Simulation summary

When the gas-phase dissociative electron attachment e⁻ + ZnMe(SMe) → Zn(SMe) + CH3⁻ is calculated with B2GP-PLYP-D3(BJ)//ωB97X-D3(BJ) (remark: not checked against measurements), the thermochemical onset at 0 K is 3.07 eV.

We ran r²SCAN-D4/SMD//B3LYP-D4 on the aqueous cleavage of the Si-B bond of SiH2(OH)-BH3⁻ (a cluster model of boron-doped silicon) by HF (adduct-free direct pathway, 1 M etchant, 3 added explicit waters) (remark: this method missed its lab check; the change with temperature is unreliable) and found that its log₁₀(k_TST/s⁻¹) per bond (80 °C, [etchant] = 1 M) is 2.0.

When self-trapped holes (a peroxide at charge +2) in amorphous InGaZnO4 of low density (4.75 g/cm³) (on atoms within a few Å of an O site at the top of the valence band, originally bonded to Zn at 2.00 Å, Zn at 2.07 Å, Zn at 2.18 Å, In at 2.20 Å) is calculated with r²SCAN (remark: a learned potential made the glass; not checked against measurements, and a related check on crystals missed; a single hole may be bound too weakly; one site in one model; the holes would rather be in the valence band), the effective correlation energy U is 0.56 eV.

When monoclinic Hf0.5Zr0.5O2, space group P21/c, with Y on 12.5% and Ta on 12.5% of cation sites (stress-free, Hf12Zr12Y4Ta4O64 SQS supercell, one configuration) is calculated with PBEsol (remark: not checked against measurements), the E − E_Pca2_1 is -40.2 meV per formula unit.

When the fcc Ir Σ11 (113)[1-10] symmetric tilt GB with Ru at the boundary (on Ir sites, solute coverage 2.72 atoms/nm²) is calculated with PBEsol + Landauer transport (remark: the same calculation in r2SCAN missed its lab check on pure metals' clean boundaries; the solute hardly binds there; the solute's site lies off the boundary plane; may not be converged), the impurity-induced excess boundary resistance (resistance × area) is 0.016 fΩ m², the area-specific resistance is 0.294 fΩ m², the R̄ is 37.6 % and the area-normalised Landauer conductance, G/A is 1.279 ×10¹⁵ S/m².

When an ordered monolayer of the thiol C10H5F17S (R-SH → RS* + H*, R = 1H,1H,2H,2H-perfluorodecyl, H* on a surface anion) on bare α-Al2O3(0001) (2.56 molecules per nm², 1 per cell) is calculated with BEEF-vdW on rev-vdW-DF2 geometries (remark: not checked against measurements), the SAM formation energy per molecule vs the unfunctionalized surface and gas-phase precursor (negative if exothermic) is -2.03 eV.

When a freestanding ZrO2 membrane with (011) faces and 5 cation layers, derived from the polar oIII polymorph (Pca2_1) (bulk polarization along c, pristine surfaces) is calculated with r²SCAN+rVV10 (remark: not checked against measurements; includes the effect of the field from its faces' net charge; it may have no barrier to the lower form; only metastable), the slab energy in excess of the bulk crystal divided by the total area of both surfaces is 1.938 J m⁻², the ΔE vs. bulk monoclinic (P21/c) is 949.9 meV per cation and the energy relative to the most stable structure found for this film is 45 meV per cation.

We ran r²SCAN on amorphous Ga-Zn oxide (Ga:Zn = 1:1) (remark: a learned potential made the glass) and found that its share of Zn atoms that are 3-coordinate is 2 %, its share of Zn atoms that are 4-coordinate is 81 %, its share of Zn atoms that are 5-coordinate is 16 % and its share of Zn atoms that are 6-coordinate is 1 %.

When a Hf atom (bonded to 7 O at 2.04 to 2.21 Å; 3.4 Å from the defect's centre; 4.1 Å into the monoclinic HfO2 from the interface) at interstitial H (charge +1; 4.8 Å into the monoclinic HfO2 from the interface) in a stack of m-HfO2(001) on a-SiO2 is calculated with r²SCAN ΔSCF on HSE06 geometries (remark: atoms' shifts narrowly missed their lab check; one small model of the interface; the frozen core made Hf's shifts 21% too large in test molecules), the E_B(Hf 4f) − mean E_B(Hf 4f, interior of defect-free monoclinic HfO2) is 0.18 eV.

When a C atom (in a molecule with no bond to the surface; bonded to H, 2 C and Co; one of 5 alike) of intact adsorbed CoCp(CO)2 on α-cristobalite SiO2(101) surface with 4.9 single silanol groups per nm² (at a coverage of 0.61/nm²) is calculated with r²SCAN+rVV10, the r(C-H) is 1.08 Å, the smallest bond length d(C–C) is 1.41 Å, the maximum C–C bond length is 1.44 Å, the r(C-Co) is 2.09 Å and the height above the topmost non-hydrogen atom of the adsorbate-free surface is 1.7 Å.

When one Cr atom on suspended single-layer 1H-WSe2 with a vacancy cluster of one W plus three nearest-neighbour Se atoms, cut from the top face (at the saddle point for penetration through the sheet) is calculated with r²SCAN+rVV10, the ΔE_def(sheet) is 1.48 eV.

When the reaction Hf(NMe2)4 → C8H23HfN4* + H* (by C-H scission; Hf(NMe2)4 = tetrakis(dimethylamido)hafnium) at a full inhibitor layer of pyridine (bound by pyridine → C5H4N* + ½ H2; 4.7 per nm²) on clean (110) surface of tungsten (supercell area 1.48 nm², p_gas = 10 Pa) is calculated with transition-state theory on rev-vdW-DF2//r²SCAN+rVV10 (remark: not checked against measurements; the inhibitors move aside, over an unknown barrier; with estimated vibrations), the Arrhenius E_a of the reaction from the adsorbed state at 250 °C is 2.14 eV, the log10(k/s⁻¹) from the adsorbed state at 250 °C is -12.1, the common logarithm of the rate coefficient for the reverse process (per second) at 250 °C is 4.6 and the log10 of the reaction probability at 250 °C is -26.8.

When 3C-SiC (F-43m) with Sb on 6.25% of the C sites (3.0×10²¹ cm⁻³) (periodic array of neutral dopants, at the undoped r2SCAN lattice, no spin-orbit coupling) is calculated with HSE06 on r²SCAN geometries (remark: not checked against measurements), the Fermi energy referenced to the CBM (RBA, dopant-free host, same electron density) is 0.983 eV and the DOS at the Fermi level in the rigid-band approximation (undoped host, same electron density) is 5.4e+21 per eV per cm³.

When an O atom (bonded to 4 In at 2.07 to 2.26 Å) in amorphous In2O3 (defect-free, quenched sample 4) is calculated with r²SCAN with semicore states (remark: such values missed their lab check; a learned potential made the glass), the C_Q(¹⁷O) is -1.84 MHz.

When (cyclopentadienyl)tris(dimethylamido)hafnium adsorbed on a full inhibitor layer of butylphosphonic acid (bound by BuPO3H2 + OH* → PC4H10O3* + H2O; 3.3 per nm²), less one molecule per cell, on a-HfO2 with a surface OH coverage of 6.7 per nm² (slab cell with a surface area of 1.19 nm²) is calculated with transition-state theory on ωB97M-V//r²SCAN+rVV10 (remark: not checked against measurements; one patch of a glass that a learned potential made; with estimated vibrations), the Arrhenius activation energy E_a,des for desorption of the intact molecule, T = 250 °C is 1.21 eV, the decadic logarithm of the molecular desorption rate constant in s⁻¹ at 150 °C is 4.6, the decadic logarithm of the molecular desorption rate constant in s⁻¹ at 250 °C is 7.4 and the decadic logarithm of the molecular desorption rate constant in s⁻¹ at 350 °C is 9.3.

When a Ga atom (bonded to 4 O; to 5 O without the defect; 3.46 Å from the defect) at an O vacancy holding two H (charge 0; as two H on metals; the missing O was bonded to 1 In and 3 Ga; nearest metals Ga at 2.1 Å, Ga at 2.1 Å, In at 2.3 Å, Ga at 2.8 Å and In at 3.5 Å) in amorphous ternary oxide containing indium and gallium in a mole ratio of 1 to 5 is calculated with r²SCAN (remark: such values missed their lab check; a learned potential made the glass), the ⁷¹Ga NMR quadrupolar coupling parameter C_Q is -26.1 MHz and the quadrupolar asymmetry parameter η_Q is 0.35.

When a surface Si atom (bonded to 2 Si and 4 Ti, and to C of the adsorbate; 0.1 Å above the adsorbate-free surface's top heavy atom) beside intact adsorbed pyrrole on bare C54-TiSi2(001) (coverage 0.64 per nm²) is calculated with r²SCAN+rVV10 (remark: the thin slab distorts; the surface is metastable, as it has a lower form), the smallest bond length d(Si–Si) is 2.50 Å, the maximum Si–Si bond length is 2.58 Å, the shortest Si–Ti bond is 2.64 Å, the longest Si–Ti bond is 2.98 Å and the d(Si–C_ads) is 1.96 Å.

When outward diffusion of O at the Si-terminated IrSi(011) surface (axes b < a < c, 1.3 O atoms/nm², from its most stable site up to 2.15 Å deep to that on the surface) is calculated with r²SCAN+rVV10 + harmonic transition-state theory on rescaled rev-vdW-DF2 geometries and vibrations (remark: not checked against measurements), the lg(k/s⁻¹) at 200 °C is 3.0, the lg(k/s⁻¹) at 300 °C is 4.7 and the lg(k/s⁻¹) at 400 °C is 6.0.

We ran DD-RSH-CAM on interstitial cobalt in zinc-blende gallium(III) phosphide (remark: a lower state may be missing; this method missed its lab check on levels) and found that its zero-phonon line for electron capture in charge state +2 is 1.81 eV, its Franck–Condon shift for electron capture at charge +2 is 0.31 eV, its luminescence peak if a centre of charge +2 captures an electron radiatively is 1.50 eV and its emission FWHM at 300 K for electron capture in charge state +2 is 0.30 eV.

When interstitial F in 2H-MoSe2 (space group P63/mmc) (in the growth that favours it most, with chemical potentials relative to the elements of -2.8 eV for F) is calculated with r²SCAN+rVV10 with HSE06 band edges (remark: a lower state may be missing; not checked against measurements), the energy of formation for net charge +1 with the electron chemical potential at the VBM is 2.24 eV, the energy of formation for net charge -1 with the electron chemical potential at the VBM is 2.19 eV and the defect formation energy E^f for a mid-gap Fermi level is 1.49 eV.

When interstitial H at the Σ11 (113)[1-10] STGB in CaF2-type CoSi2 (A = 0.94 nm² per solute) is calculated with r²SCAN (remark: not checked against measurements; the host has moments that may be an artifact; the fracture surfaces are metastable), the solute-induced change in the work of separation per solute atom in the Rice-Wang model, solute staying where cleavage leaves it (negative = embrittling) is -0.82 eV, the change in the Griffith work of interfacial separation due to the solute (solute left at the site where cleavage finds it) is -0.14 J m⁻² and the E_FS^seg (interstitial site in bulk CoSi2, solute unmoved by the cleavage, negative = binding) is -1.33 eV.

When the surface step AlH(CH3)2* + TaF5* → AlH(CH3)2F* + TaF4* on the aluminum-terminated (110) face of Al3Ta is calculated with harmonic transition-state theory on rev-vdW-DF2 (remark: this method missed its lab check on barriers), the log10 of the site-normalized forward rate constant in s⁻¹ at unit coverages, 200 °C is 6.8, the log10 of the site-normalized forward rate constant in s⁻¹ at unit coverages, 300 °C is 8.0, the log10 of the site-normalized forward rate constant in s⁻¹ at unit coverages, 400 °C is 8.9 and the log10 of the reverse reaction rate per site in s⁻¹ at unit coverages and 300 °C is 2.9.

We ran r²SCAN+rVV10 on CH2F2 adsorbed on Si(100)-(2×1), with one Cl on each dimer atom (coverage 0.85 per nm², intact) (remark: not checked against measurements) and found that its binding energy to the surface (negative if bound) is -0.19 eV.

When a two-atom system of uncharged Mo and Sb in free space (pair energy minus the sum of the isolated-atom energies, lowest state found) is calculated with scalar-relativistic LDA (remark: not checked against measurements), the interatomic potential at 0.35 Å is 8379.5 eV, the interatomic potential at 0.4 Å is 5745.2 eV, the interatomic potential at 0.45 Å is 4117.2 eV, the interatomic potential at 0.5 Å is 3057.8 eV, the interatomic potential at 0.6 Å is 1755.8 eV and the interatomic potential at 0.7 Å is 1016.0 eV.